Calculated properties

1. Hf2GaN [P63/mmc]: r2SCAN crystallographic density D<sub>x</sub> 11.90 g/cm3, atomisation energy per atom 6.30 eV/atom, DOS at E<sub>F</sub> 0.287 per eV per atom
2. tetragonal Bi<sub>2</sub>IrTe<sub>5</sub> [I4/mmm, tetragonal]: r2SCAN+rVV10 crystallographic density D<sub>x</sub> 8.86 g/cm3, ΔE vs. competing phases 297 meV/atom, atomisation energy per atom 3.15 eV/atom, DOS at E<sub>F</sub> 0.38 per eV per atom
3. monoclinic Li<sub>2</sub>Nb<sub>3</sub>O<sub>3</sub> [Cm, monoclinic]: r2SCAN crystallographic density D<sub>x</sub> 6.39 g/cm3, ΔE vs. competing phases 122 meV/atom, atomisation energy per atom 5.74 eV/atom, DOS at E<sub>F</sub> 0.26 per eV per atom
4. LaY2GaO6 [P21]: r2SCAN crystallographic density D<sub>x</sub> 5.57 g/cm3, ΔE vs. competing phases 29 meV/atom, atomisation energy per atom 6.60 eV/atom
5. Co2Mo5N8 [P2/m]: r2SCAN crystallographic density D<sub>x</sub> 7.73 g/cm3, ΔE vs. competing phases 16 meV/atom, atomisation energy per atom 5.50 eV/atom, DOS at E<sub>F</sub> 0.03 per eV per atom
6. monoclinic Hf<sub>6</sub>Ge [C2/m, monoclinic]: r2SCAN crystallographic density D<sub>x</sub> 12.84 g/cm3, ΔE vs. competing phases 56 meV/atom, atomisation energy per atom 6.26 eV/atom, DOS at E<sub>F</sub> 0.58 per eV per atom
7. cubic Hg<sub>4</sub>Te<sub>3</sub>S [P-43m, cubic]: r2SCAN+rVV10 crystallographic density D<sub>x</sub> 7.82 g/cm3, ΔE vs. competing phases 33 meV/atom, atomisation energy per atom 1.84 eV/atom, DOS at E<sub>F</sub> 0.01 per eV per atom
8. orthorhombic MnTiTe<sub>2</sub> [Pnnm, orthorhombic]: r2SCAN+rVV10 crystallographic density D<sub>x</sub> 6.26 g/cm3, ΔE vs. competing phases 33 meV/atom, atomisation energy per atom 4.01 eV/atom, DOS at E<sub>F</sub> 0.21 per eV per atom
9. monoclinic SrSc<sub>2</sub>TiS<sub>6</sub> [C2/m, monoclinic]: r2SCAN crystallographic density D<sub>x</sub> 2.87 g/cm3, ΔE vs. competing phases 13 meV/atom, atomisation energy per atom 5.28 eV/atom
10. Gd3InO6 [R-3]: r2SCAN crystallographic density D<sub>x</sub> 7.53 g/cm3, ΔE vs. competing phases 8 meV/atom, atomisation energy per atom 6.40 eV/atom
11. trigonal Ti<sub>6</sub>Fe<sub>7</sub>Zn<sub>5</sub> [P-3m1, trigonal], NM calculation: r2SCAN crystallographic density D<sub>x</sub> 7.12 g/cm3, atomisation energy per atom 3.78 eV/atom, DOS at E<sub>F</sub> 1.39 per eV per atom
12. monoclinic TaSi [C2/c, monoclinic]: r2SCAN crystallographic density D<sub>x</sub> 11.26 g/cm3, ΔE vs. competing phases 115 meV/atom, atomisation energy per atom 6.78 eV/atom, DOS at E<sub>F</sub> 0.39 per eV per atom